[PBE+D3(BJ)] V3S4Se2 (P-3m1, No. 164), [11-20] axis strained uniaxially by +1.5%: mean transverse strain ε_trans = -0.304 %
[PBE] Sc2GeHfO6 (R-3, No. 148), P = 3 GPa: hole effective mass (harmonic mean over directions) = 1.252 m₀
[r2SCAN] AlCdCuO3 (P3m1, No. 156), P = 8 GPa: cell volume per atom = 10 A^3/atom
[PBE] CoFe15 (Pm-3m, No. 221) (remark: doubtful: it includes the strain energy of another functional's geometry): ΔEf = 0.0 eV atom⁻¹
[r²SCAN+D3(BJ)] SnZr2HfS8 (Cm, No. 8): ΔEf = -1.5 eV atom⁻¹
[LDA] cubic double perovskite BiNaCs2F6: K0 = 48 GPa
[PBE] aluminium arsenide (AlAs) (R-3m, No. 166): average DOS within approximately ±0.2 eV of the Fermi level = 0.418 states/eV per atom, average vF = 7.356 10⁵ m/s
[r2SCAN] In2Sc5N7 (C2/m, No. 12), C2/m configuration, 38% heteroatomic pairs: ΔEf = -1.5 eV atom⁻¹
[optB88-vdW] zinc tin nitride (ZnSnN2) (R-3m, No. 166), in the unit cell of ZnGeN2: lowest zone-center optical phonon frequency (negative if imaginary) = 157.6 cm^-1
[PET-MAD-S 1.6 (machine-learned potential)] InScY2N4 (I-4m2, No. 119): cell volume per atom = 13 A^3/atom
[PBE] Fe2TaSc (Fm-3m, No. 225), in the unit cell of TiTaFe2: average vF = 2.764 10⁵ m/s, largest local spin magnetic moment μ_spin = 0.000 μB
[SevenNet-0 (machine-learned potential)] ordered AlAs0.25Sb0.75 (R3m, No. 160): K0 = 52 GPa
[r2SCAN] cubic Y2O3 (Ia-3): calculated energy band gap = 4.7 eV; vs measured: band gap = 5.6 eV (cubic)
[PBEsol] ordered W0.5Mo0.5S2, freestanding sheet: lattice parameter a = 3.143 Å, b-axis length = 5.446 Å, avg. NN distance rNN = 2.394 Å, out-of-plane distance between the outermost atoms = 3.126 Å, minimum first-shell distance around W = 2.392 Å, maximum distance from W to its first-shell neighbors = 2.397 Å
[optB88-vdW] Ni6CoMn (P4/mmm, No. 123), (001) biaxial strain, ε = -1.6% (remark: doubtful: it includes the strain energy of another functional's geometry): strain energy = 13.13 meV atom⁻¹
[SevenNet-l3i5 (machine-learned potential)] CsRb3Cl3I (Pm-3m, No. 221), [110] axis strained uniaxially by +2%: strain energy = 0.222 meV atom⁻¹, axial stress under uniaxial loading (tensile positive) = 0.090 GPa